[LAK] La₂Zn₅Sn (Cmcm, no. 63), DFT-r2SCAN optimised structure, a0 < c0 < b0: product ρλ of resistivity and mean free path (constant mean free path, along a) = 18.5 ×10⁻¹⁶ Ω m², product ρλ of resistivity and mean free path (constant mean free path, along b) = 50.6 ×10⁻¹⁶ Ω m², product ρλ of resistivity and mean free path (constant mean free path, along c) = 29.1 ×10⁻¹⁶ Ω m², product ρλ of resistivity and mean free path (constant mean free path, from the conductivity's mean over directions) = 27.7 ×10⁻¹⁶ Ω m²
[optB88-vdW//rev-vdW-DF2] reaction Ru(hfac)(CO)* → Ru(hfac)* + CO* on Ru(0001), hfac: hexafluoroacetylacetonate (remark: this method puts whole depositions too far uphill): reaction energy (each species adsorbed separately) = 0.05 eV
[ωB97M-V//ωB97X-D3(BJ)] SnCl₃⁻ + NH₂⁺ ion-pair channel of gas-phase SnCl₃(NH₂) under electron impact (remark: not checked against measurements): thermochemical threshold energy at 0 K = 10.05 eV
[transition-state theory on ωB97M-V//r2SCAN+rVV10 with a CCSD(T) cluster correction] α-cristobalite SiO₂(101) with single silanols (one OH per surface Si) at 4.9 per nm², reaction O-SiCl3* + H2O + H2O → O-SiCl2(OH)* + HCl + H2O (co-reactant's ligand exchange; following O-H* + SiCl4 → O-SiCl3* + HCl; the grafted Si is bonded to one O of the surface), slab model with a 1.63 nm² lateral cell (remark: r2SCAN+rVV10 missed its lab check on barriers; a higher saddle may lie on the way; the products lie above the transition state): log10 of the rate constant of crossing the barrier in s⁻¹ (from the adsorbed state, 100 °C) = 2.5, log10 of the rate constant of crossing the barrier in s⁻¹ (from the adsorbed state, 200 °C) = 4.4, log10 of the rate constant of crossing the barrier in s⁻¹ (from the adsorbed state, 300 °C) = 5.7, log10 of the rate constant of crossing the barrier in s⁻¹ (from the adsorbed state, 400 °C) = 6.5
[transition-state theory on PBEsol with r2SCAN+rVV10's prefactor] Si/AlN(101̄0) (single adatom, bare surface) (remark: the same calculation in r2SCAN+rVV10 missed its lab check on barriers): rate per path of hopping in the second easiest direction (25 °C) = 1.5e-21 s⁻¹, rate per path of hopping in the second easiest direction (100 °C) = 9.8e-15 s⁻¹, rate per path of hopping in the second easiest direction (250 °C) = 5.9e-07 s⁻¹, rate per path of hopping in the second easiest direction (400 °C) = 0.012 s⁻¹
[PBEsol on rescaled r2SCAN geometries] PtSi (Pnma), free-standing 0.54 nm thick (010) film, 3 atomic layers, 300 K, current along [001] (remark: not checked against measurements): ballistic conductance per width = 3.17 G₀/nm, ballistic conductance per cross-sectional area = 0.455 ×10¹⁵ S/m², ratio to the bulk's ballistic conductance per area = 1.14, ratio to the bulk's conductivity (at the same constant relaxation time) = 0.723
[HSE06 ΔSCF on r2SCAN geometries] amorphous In-Ga oxide (In:Ga = 3:1), O atom (neighbours Ga at 1.89 Å (which has 4 O), In at 2.12 Å (5 O), In at 2.35 Å (7 O), In at 2.48 Å (6 O); 2.51 Å from the defect) at interstitial H (charge -1; as H on metal; nearest metals In at 1.8 Å, In at 1.9 Å, Ga at 2.8 Å, Ga at 3.2 Å and In at 3.5 Å) (remark: not checked against measurements; a learned potential made the glass; usually not the lowest form at this charge; without the cell's charged background, about 0.2 eV higher per unit of positive charge): core-level O 1s binding-energy shift (relative to its element's mean in the defect-free film) = -0.15 eV
[r2SCAN+rVV10//rev-vdW-DF2] Mo(CO)₆ on Si-terminated Mo₃Si(110) (remark: the same calculation in rev-vdW-DF2 missed its lab check on binding energies): harmonic free energy of adsorption at 10 Pa (200 °C) = 0.76 eV, harmonic free energy of adsorption at 10 Pa (300 °C) = 1.00 eV, harmonic free energy of adsorption at 10 Pa (400 °C) = 1.25 eV
[HSE06 (partly with r2SCAN force constants) + T-matrix and Boltzmann transport] rutile SnO₂, substitutional B impurity at the Sn site, q = -1, B relaxed off-site to a vacancy–interstitial-like geometry, no electron–phonon scattering, isotropic average (remark: the same calculation in r2SCAN missed its lab check on dopants that give free carriers; the defect's scattering is probably a little low): threshold defect concentration (lowering the lattice thermal conductivity at 300 K by 10%) = 1.1e+19 cm⁻³, threshold defect concentration (lowering the lattice thermal conductivity at 300 K by 50%) = 1.5e+20 cm⁻³
[PBEsol ΔSCF on r2SCAN geometries] zinc-blende GaAs (F4̄3m, no. 216), substitutional F impurity at the As site, charge 0, atom: As with 4 Ga at 2.47 to 2.50 Å, 3.9 Å from the defect (remark: such values missed their lab check; one k-point can split like atoms by about 0.3 eV): core-level As 3d binding-energy shift (relative to the perfect crystal) = 0.08 eV
[ωB97M(2) with measured sublimation enthalpies and rev-vdW-DF2's formation energy of the solid] reaction Ni(dmap)2(g) + 2 SiH3CH3(g) → NiSi2(s) + 2 CH3CHCHN(CH3)CH3(g) + 2 CO(g) + 7 H2(g), dmap: 1-dimethylamino-2-propoxide (remark: the same calculation in ωB97M-V missed its lab check): reaction enthalpy at 298 K = 3.59 eV
[PBEsol (partly with r2SCAN force constants) + T-matrix and Boltzmann transport] 3C-SiC, substitutional Sn impurity at the C site, charge state q = 0 (remark: the same calculation in r2SCAN missed its lab check; may not be converged in the phonon mesh): threshold defect concentration (lowering the lattice thermal conductivity at 300 K by 10%) = 1.7e+18 cm⁻³, threshold defect concentration (lowering the lattice thermal conductivity at 300 K by 50%) = 3.9e+19 cm⁻³
[scalar-relativistic r2SCAN] Ti + Ti system (two neutral atoms in free space), lowest-energy electronic solution found, vs. two non-interacting atoms (remark: not checked against measurements; r2SCAN's free Ti atom has a configuration that isn't the lowest in CCSD(T)): interaction energy (1.4 Å apart) = 5.823 eV, interaction energy (1.5 Å apart) = 2.122 eV, interaction energy (1.6 Å apart) = 0.060 eV, interaction energy (1.8 Å apart) = -1.536 eV
[r²SCAN] amorphous indium zinc oxide with an atomic In:Zn ratio of 1:3, Zn atom (neighbours O at 1.94, 1.94, 2.00 and 2.14 Å; nearest metal Zn at 2.90 Å; 3.81 Å from the defect) at interstitial H (charge +1; as a hydroxyl; nearest metals Zn at 2.3 Å, Zn at 2.4 Å, Zn at 2.4 Å, Zn at 2.6 Å and Zn at 2.6 Å) (remark: not checked against measurements; a learned potential made the glass; without the cell's charged background, about 0.2 eV higher per unit of positive charge; with the core hole its sign may differ): initial-state Zn 1s binding-energy shift (relative to its element's mean in the defect-free film) = 0.20 eV, initial-state Zn 1s binding-energy shift (relative to the same atom without the defect) = 0.37 eV
[r2SCAN+rVV10] α-In₂Se₃-like monolayer In₂S₃, at +4% biaxial strain, in a form with sixfold metals and the middle anion moved along a lattice vector, on the polar form's lattice (remark: not checked against measurements): energy relative to the polar form = 83.38 meV per 5-atom cell
[r2SCAN+rVV10//rev-vdW-DF2] MoCl₅ on CH₃-precovered Mo(110) (7.1 CH₃/nm²), slab area 1.12 × 10⁻¹⁴ cm² per cell (remark: the same calculation in rev-vdW-DF2 missed its lab check on clean surfaces; the layer rearranges into a higher form than its reference, and a lower one may exist): adsorption energy (negative if bound) = -2.44 eV